With DFT-r2SCAN, we obtain for Sr3Au4In4 (Immm, No. 71) a mean Bader charge (Sr) of 1.40 e, a mean Bader charge (Au) of -1.25 e and a mean Bader charge (In) of 0.20 e.